Computed values

formula & symmetry & system & method & remark & result \\
\hline
ordered VZr$_{0.5}$Ti$_{0.5}$Si$_{2}$ & Pm, monoclinic & - & MS2 & doubtful: it includes the strain energy of another functional's geometry & formation energy -0.5 eV/atom \\
SiCl2F3I & Cmce & - & r2SCAN+D3(BJ) & - & hole mass (harmonic mean over directions) 1.411 m_e \\
ordered Cd$_{0.75}$Hg$_{0.25}$S & Amm2, orthorhombic & - & HSE06 & - & volume 26 Å³/atom \\
Cr3WB4 & Pc & +2.4% biaxial strain in the (001) plane & PET-OMAD-S (machine-learned potential) & - & volume 9 Å³/atom \\
Ta-Ru-Fe-In compound TaRuFeIn & F$\bar{4}$3m, cubic & fixed TaRuFeAl cell & r2SCAN & - & magnetic moment 0.0 μB/atom \\
Ag-Sn compound Ag$_{5}$Sn$_{2}$ & P$\bar{1}$, triclinic & -0.8% (010) biaxial strain & PET-MAD-S 1.6 (machine-learned potential) & - & volume 19 Å³/atom \\
Rb$_{2}$KCrI$_{6}$ (rubidium potassium chromium iodide) & P$\bar{3}$m1, trigonal & - & PBEsol+DMFT & - & largest lasting moment of a d shell in the paramagnet 3.396 μB; largest instantaneous moment of a d shell 3.574 μB \\
Sc$_{3}$As$_{2}$Se & P6$_{3}$/mmc, hexagonal & -3% [0001] uniaxial strain & r2SCAN & - & volume 20 Å³/atom \\
M'-LuTaO$_{4}$ & - & +2% (100) biaxial strain & HSE06+BSE & doubtful & binding energy of the lowest direct exciton 1.061 eV; energy of the lowest bright exciton 4.995 eV; refractive index at 589 nm with excitons 2.189 \\
V9MoW & Cm & at 1.5 GPa & r2SCAN & - & longest distance from W to its first shell of neighbours 3.055 Å; change in volume -0.695 % \\
Sn$_{2}$BiAsSe$_{5}$ & Cmc2$_{1}$, orthorhombic & fixed Sn$_{2}$BiSbSe$_{5}$ cell & PBEsol & - & mean distance to the nearest neighbour 2.749 Å; mean distance from the As site to its 6 nearest neighbours 2.736 Å \\
KCuH$_{3}$ (potassium copper hydride) & I4/mmm, tetragonal & fixed KAuH$_{3}$ cell & GW (G₀W₀@r2SCAN) & - & calculated smallest direct gap 2.589 eV \\
zeta-Mn$_{2}$N & - & - & PBEsol+DMFT & - & largest lasting moment of a d shell in the paramagnet 2.663 μB; largest instantaneous moment of a d shell 3.123 μB \\
NaLiZnS$_{2}$ (sodium lithium zinc sulfide) & P3m1, trigonal & -0.75% (0001) biaxial strain & PET-OMat-S (machine-learned potential) & - & energy relative to the unstrained cell 0.681 meV/atom; mean in-plane stress, positive in tension -0.792 GPa \\
Ir4BSi & C2/m & - & r2SCAN & - & volume 14 Å³/atom \\
Eu$_{2}$O$_{2}$Se & P$\bar{3}$m1, trigonal & +3% [11$\bar{2}$0] uniaxial strain & PBEsol & - & mean transverse strain -0.982 % \\